Simulation summary

Crystal, Space group, System, Theory, Remark, Surface energy [J/m2], experimental value
trigonal GaAlNAs (11-20) surface, "P3m1, No. 156", 5.3 Å thin film, LDA, doubtful: it includes the strain energy of another functional's geometry, 0.62, -
trigonal Ga2AlP2As (11-20) surface, "P3m1, No. 156", 7.9 Å thin film, r²SCAN, -, 0.86, -
orthorhombic ZrRuP (001) surface, "Pnma, No. 62", 3.6 Å thin film, PBE, doubtful: it includes the strain energy of another functional's geometry, 2.18, -
rock-salt LiCl, Fm-3m, "(110) surface, 14.3 Å film", PBEsol, -, 0.37, -
galena (PbS), Fm-3m, "(110) surface, 12.5 Å film", PBE, doubtful: it includes the strain energy of another functional's geometry, 0.29, -
tetragonal K2PtH4 (100) surface, "I4/mmm, No. 139", 8.5 Å thin film, PBE, doubtful: it includes the strain energy of another functional's geometry, 0.28, -
wurtzite GaP, P63mc, "(11-20) surface, 7.7 Å film", RPBE+D3, doubtful: it includes the strain energy of another functional's geometry, 0.84, "GaP (F-43m): surface energy 1.5 J/m² (single crystal, (110) face, indentation bend fracture)"
rhombohedral CdHgSSe (11-20) surface, "R3m, No. 160", 8.6 Å thin film, PBE, -, 0.20, -
orthorhombic HfVSi4 (010) surface, "Amm2, No. 38", 5.4 Å thin film, r²SCAN, -, 1.94, -
orthorhombic WMo (010) surface, "Cmme, No. 67", 4.4 Å thin film, PET-OMat-S (machine-learned potential), -, 2.84, -
monoclinic Cd3ZnSSe3 (010) surface, "Cm, No. 8", 8.3 Å thin film, PET-OMat-S (machine-learned potential), -, 0.20, -
trigonal TaMoN2 (10-10) surface, "P-3m1, No. 164", 9.9 Å thin film, PBE, doubtful: it includes the strain energy of another functional's geometry, 1.95, -
monoclinic SnGeSTe (010) surface, "Cm, No. 8", 4.2 Å thin film, PET-MAD-S 1.6 (machine-learned potential), -, 0.24, -
Th2S3-type Ti2O3, Pnma, "(001) surface, 4.1 Å film", MACE-MPA-0 (machine-learned potential), -, 1.40, -
simple cubic Ge (001) surface, -, 16.3 Å thin film, MACE-MPA-0 (machine-learned potential), -, 0.41, Ge (Fd-3m): surface energy 1.06 J/m² ({111} implied)
monoclinic MnCu5 (001) surface, "P2/m, No. 10", 12.7 Å thin film, SevenNet-0 (machine-learned potential), -, 1.01, -